Compound	Symmetry	Case	Functional	Remark	Result
SrS3	-	(100) slab, about 13 Å thick	sX-LDA	-	ionization potential 5.90 eV
Sr3Lu4O9	R3, No. 146	-	r²SCAN	-	volume 15.4 Å³ per atom
SrCaAg	C2/m, No. 12	(110) face, 12.1 Å film	r2SCAN+D3(BJ)	-	surface energy 0.73 J/m²
MnSbTe	-	neutral Te on the Sb site in a sheet, 36-atom cell	HSE06	doubtful	work function 4.46 eV
PtIn5	Fmmm, No. 69	Zn substituting for In (site 2 of 3), 1 in 20	OFR2	-	density of states within about 0.4 eV of the Fermi level 0.271 states/eV per atom
ordered CuAl0.5Ga0.5Se0.5Te1.5	Cm, No. 8	-	PBEsol	-	energy of mixing from Cu2Ga2SeTe3 and Cu2Al2SeTe3 in the Cm structure -1.263 meV/atom
BNbO4	F-43m	(110) surface, 13.4 Å film	HSE06	-	ionization potential 7.48 eV
NaTi2TaO6	R-3, No. 148	-	PBEsol	-	volume 11.8 Å³ per atom
Nb4W3	R-3m, No. 166	(0001) face, 13.0 Å film	r2SCAN+SOC	-	surface energy 3.34 J/m²
MgY3Pd2CuAl2	Amm2, No. 38	(110) face, 5.7 Å film	PBEsol	-	surface energy 1.48 J/m²
Ag6SnSb	P-6m2, No. 187	-	r2SCAN-L	-	energy of formation 0.04 eV per atom
Li4SrBi2	R-3m, No. 166	-	PBEsol	-	elastic Debye temperature 240.4 K
MgS	P63mc, No. 186	(10-10) face, 3.5 Å film	r²SCAN	-	surface energy 0.84 J/m²
CaHfO3	Cmcm	Na substituting for Ca (4-fold site), 1 in 8	r2SCAN+rVV10	-	substitution energy 5.14 eV
NbS	P3m1, No. 156	Co substituting for Nb, 1 in 18	r²SCAN	-	substitution energy 1.24 eV
LaInZnTeSe2	Pm, No. 6	-	AM05	doubtful: it includes the strain energy of another functional's geometry	energy of formation -0.95 eV per atom
In3Ga3AlP7	R3m	Cd substituting for In (site 3 of 3), 1 in 9	r2SCAN+D4	-	calculated gap between filled and empty levels 0.000 eV
Co3O4	Fd-3m, No. 227	neutral interstitial Li, 28-atom cell	PBEsol0	doubtful: the run may have ended in a false, metastable or unconverged electronic or spin state	calculated widest gap near the Fermi level 0.979 eV; calculated gap between filled and empty levels 0.963 eV
HfSnPt2Se8	P-1, No. 2	Ta substituting for Sn, 1 in 4	mTASK	-	density of states within about 0.4 eV of the Fermi level 0.140 states/eV per atom
CaAuP	P63/mmc, No. 194	(11-20) face, 4.2 Å film	mBEEF	-	calculated band gap 0.88 eV
Sr2Au3CuGa4	C222	-	r2SCAN+SOC	-	density of states within about 0.4 eV of the Fermi level 0.431 states/eV per atom
RbLiZnO2	I-4m2, No. 119	-	r2SCAN+D3(BJ)	-	energy of formation -1.73 eV per atom
CsHgTlCl6	P312	(11-20) surface, 3.4 Å film	GAM	doubtful: it includes the strain energy of another functional's geometry	surface energy 0.07 J/m²
Nb3Bi	Pm-3n, No. 223	Sb substituting for Bi, 1 in 8	BEEF-vdW	doubtful: it includes the strain energy of another functional's geometry	substitution energy -1.31 eV